Simulation summary

We ran PBEsol on B replacing C (BC) in NbZrCN (No. 160) (25% B-doped) and found that its average DOS within approximately ±0.4 eV of the Fermi level is 0.332 states/eV per atom.

We ran r2SCAN on O replacing N (ON) (next to 4 Hf and 2 Zr) in ZrHfN (No. 65) (substituted fraction x = 1/8) and found that its average DOS within approximately ±0.4 eV of the Fermi level is 0.414 states/eV per atom.

We ran LDA on Si5C4Ge (Cm) and found that its average DOS within approximately ±0.4 eV of the Fermi level is 0.099 states/eV per atom.

We ran WC on Ti replacing Ta (TiTa) (site 2 of 2) in NbTa$_{4}$C$_{5}$ (No. 12) (substituted fraction x = 1/12) and found that its average DOS within approximately ±0.4 eV of the Fermi level is 0.322 states/eV per atom.